Calculated properties

MgCuPCl (space group Pmm2), -1.5% uniaxial strain along [100] / DFT (PBE) / first-shell P bond distance (max.) 2.500 Å / mean transverse strain ε$_{trans}$ 0.188 %
Ga8P3As5 (space group P2), -2.25% uniaxial strain along [100] / r2SCAN meta-GGA / first-shell P bond distance (max.) 2.380 Å / mean transverse strain ε$_{trans}$ 0.489 %
AuNa$_{2}$P (space group Cmcm) / DFT (PBE) / first-shell P bond distance (max.) 2.408 Å
H$_{2}$KO$_{3}$PS (space group Cm), (010) biaxial strain, ε = +1% / DFT (PBEsol) / first-shell P bond distance (max.) 1.583 Å / perpendicular strain ε$_{⊥}$ along the (010) normal -0.570 %
AsNb$_{2}$P$_{3}$ (space group Cm), -0.75% [001] uniaxial strain / DFT (PBE) / first-shell P bond distance (max.) 2.966 Å / mean transverse strain ε$_{trans}$ 0.162 %
yavapaiite-type BaGeO$_{8}$P$_{2}$, -1% [100] uniaxial strain / DFT (PBEsol) / first-shell P bond distance (max.) 1.565 Å / mean transverse strain ε$_{trans}$ 0.139 %
AsNb$_{4}$P$_{3}$ (space group C2), -1.2% [010] uniaxial strain / DFT (PBE) / first-shell P bond distance (max.) 2.579 Å / mean transverse strain ε$_{trans}$ 0.308 %
AsInPSb (space group Pmm2) / DFT (PBEsol) / first-shell P bond distance (max.) 2.986 Å
GeP$_{4}$Si$_{2}$ (space group P2$_{1}$/m), (100) biaxial strain, ε = -1.2% / DFT (PBEsol) / first-shell P bond distance (max.) 2.356 Å / perpendicular strain ε$_{⊥}$ along the (100) normal 1.386 %
As$_{2}$In$_{5}$P$_{2}$Sb (space group Imm2), (001) biaxial strain, ε = +1.5% / DFT (PBE) / first-shell P bond distance (max.) 2.641 Å / perpendicular strain ε$_{⊥}$ along the (001) normal -1.599 %
AsNb$_{2}$P (space group Pc), -0.75% [001] uniaxial strain / DFT (PBEsol) / first-shell P bond distance (max.) 2.584 Å / mean transverse strain ε$_{trans}$ 0.203 %
Al$_{2}$P$_{7}$Sc$_{5}$ (space group C2/m), (010) biaxial strain, ε = +2% / r2SCAN meta-GGA / first-shell P bond distance (max.) 2.753 Å / perpendicular strain ε$_{⊥}$ along the (010) normal -0.839 %